clean Cu(111), surface Cu atom (bonded to 9 Cu, and to C of the adsorbate; 0.1 Å above the adsorbate-free surface's top heavy atom; one of 5 alike) beside the adsorbed product of the step ZnEt* → Zn* + Et* (earlier: ZnEt2 dissociates at its bond to Et), at a coverage of 1.14/nm² by r2SCAN ΔSCF on r2SCAN+rVV10 geometries (remark: its lab check passed, but had no case like this; the product may have lower forms) → Cu 2p3/2 binding energy (referenced to the Fermi level, calibrated to one measured line) 932.64 eV, Cu 2p3/2 binding energy shift relative to the substrate peak -0.17 eV, initial-state component of the Cu 2p3/2 binding energy shift with respect to the substrate line -0.15 eV, ΔBE_final(Cu 2p3/2) vs. substrate peak -0.02 eV